Ca2SCl2 (P-3m1) was studied in rVV10 (remark: doubtful), where its directionally averaged hole effective mass (harmonic mean) equals 0.979 m₀.
Within r²SCAN+D3(BJ)-ATM, an atomically thin sheet of ZrSSe (Pmn21) (3 layers) is found to have a directionally averaged hole effective mass (harmonic mean) of 0.238 m₀.
Within r2SCAN, MgPb2S3 (Immm) (remark: doubtful) is found to have a directionally averaged hole effective mass (harmonic mean) of 0.414 m₀.
PtLi2O3 (C2/m) was studied in r2SCAN (remark: doubtful), where its directionally averaged hole effective mass (harmonic mean) equals 2.183 m₀.
Al2CuAgTe4 (I-42m) was studied in HSEsol, where its directionally averaged hole effective mass (harmonic mean) equals 0.281 m₀.
Within r2SCAN, ordered PbS0.6Se0.4 (I4/mmm) is found to have a directionally averaged hole effective mass (harmonic mean) of 0.152 m₀.
Within r2SCAN, ordered Cd0.25Mg0.125Hg0.375Zn0.25S (C2) is found to have a directionally averaged hole effective mass (harmonic mean) of 0.376 m₀ and an alloy formation enthalpy from the C2 parent compounds CdHg2ZnS4 and CdMg2ZnS4 of -0.064 meV per atom.
Within r2SCAN, Hg3BeS4 (P-43m) is found to have a directionally averaged hole effective mass (harmonic mean) of 0.883 m₀.
Within TASK, CoAgF4 (Cmmm) (remark: not the ground state; doubtful) is found to have a directionally averaged hole effective mass (harmonic mean) of 2.101 m₀.
Within PBEsol+D3(BJ), an atomically thin sheet of AgSCO3F3 (R-3) (2 layers) is found to have a directionally averaged hole effective mass (harmonic mean) of 1.609 m₀.
BiScS3 (P21/m) was studied in PBEsol, where its directionally averaged hole effective mass (harmonic mean) equals 0.612 m₀, its shear modulus (VRH average) equals 17.46 GPa, its Hill-averaged Young's modulus equals 44.96 GPa, its νH equals 0.288 and its polycrystalline longitudinal elastic wave velocity vl equals 3.539 km/s.
Within r2SCAN, Au3Ba6SbAs2 (Immm) (remark: doubtful) is found to have a directionally averaged hole effective mass (harmonic mean) of 0.597 m₀.
Within AM05, BiMnCsCl6 (P312) (remark: doubtful) is found to have a directionally averaged hole effective mass (harmonic mean) of 5.451 m₀.
Sr2TeH2 (I4/mmm) was studied in r2SCAN, where its directionally averaged hole effective mass (harmonic mean) equals 0.645 m₀.
Within rVV10, SbTeCl (P3m1) is found to have a directionally averaged hole effective mass (harmonic mean) of 0.444 m₀.
Within r²SCAN+rVV10, BaRbBr3 (Pmmn) (remark: doubtful) is found to have a directionally averaged hole effective mass (harmonic mean) of 2.888 m₀.